{"formula": "Be2ZnCdSe4", "sg": "Pc", "xc": "r²SCAN+D3(BJ)", "remark": "doubtful: it includes the strain energy of another functional's geometry", "ΔHf [eV atom⁻¹]": -0.8}
{"formula": "RuCu2Ti", "sg": "F-43m", "xc": "LDA", "ΔHf [eV atom⁻¹]": -0.1}
{"formula": "Al2SSe2", "sg": "Imm2", "xc": "r²SCAN", "ΔHf [eV atom⁻¹]": -1.1}
{"formula": "Sr3AsBr3", "sg": "Pm-3m", "xc": "SG4", "ΔHf [eV atom⁻¹]": -1.8}
{"formula": "Ti2ZnAl3", "sg": "Cmmm", "xc": "r²SCAN", "ΔHf [eV atom⁻¹]": -0.4}
{"formula": "NaCaSb", "sg": "F-43m", "xc": "LDA", "ΔHf [eV atom⁻¹]": -0.8}
{"formula": "NaSrGaF6", "sg": "P312", "xc": "PBEsol", "ΔHf [eV atom⁻¹]": -3.1}
{"formula": "chalcopyrite MgSiAs2", "sg": "I-42d", "xc": "AM05", "remark": "doubtful: it includes the strain energy of another functional's geometry", "ΔHf [eV atom⁻¹]": -0.3}
{"formula": "Y3In2Al", "sg": "P4/mmm", "xc": "rMS-RPBEl", "ΔHf [eV atom⁻¹]": -0.5}
{"formula": "AgCuZnSiTe2Se2", "sg": "P1", "xc": "rev-vdW-DF2", "remark": "doubtful: it includes the strain energy of another functional's geometry", "ΔHf [eV atom⁻¹]": -0.2}
{"formula": "Ag2CdHfSe2Te2", "sg": "Fmm2", "xc": "PBEsol", "ΔHf [eV atom⁻¹]": -0.4}
{"formula": "MgLa2SiO6", "sg": "I4/m", "xc": "r²SCAN+D3(BJ)-ATM", "remark": "doubtful: it includes the strain energy of another functional's geometry", "ΔHf [eV atom⁻¹]": -3.5}
{"formula": "MgGa2S2Te2", "sg": "C2", "xc": "HSE06", "ΔHf [eV atom⁻¹]": -0.8}
{"formula": "BGa3Al4N8", "sg": "P3m1", "xc": "r²SCAN", "ΔHf [eV atom⁻¹]": -1.1}
{"formula": "SiGe3S4Se4", "sg": "P1", "xc": "PBEsol", "ΔHf [eV atom⁻¹]": -0.3}
{"formula": "ZrTiAg", "sg": "I4mm", "xc": "r²SCAN+SOC", "ΔHf [eV atom⁻¹]": -0.1}